Simulation summary

formula & symmetry & case & theory & calculated smallest direct gap [eV] \\
\hline
Cs6OSe2 & P-3m1 & at 1.5 GPa & DFT (LDA) & 2.360 \\
Al4ZrGeS10 & Amm2 & -1% biaxial strain in the (100) plane & GLLB-SC & 1.494 \\
ScAl3C3 & P63/mmc & - & SCAN+rVV10 & 1.692 \\
In3AlGa2P3Sb3 & P31m & - & DFT-HSE06 & 0.623 \\
ordered Mg0.5Zn0.5Se & R3m & - & DFT-HSE06 & 2.750 \\
C6N6O3 & P21 & at 2 GPa & rVV10 & 2.677 \\
ordered In0.6Al0.4P0.6Sb0.4 & Imm2 & +1% uniaxial strain along [100] & vdW-DF-C09 & 0.479 \\
C8H18N2Se4 & C2/m & - & HSE12s & 2.578 \\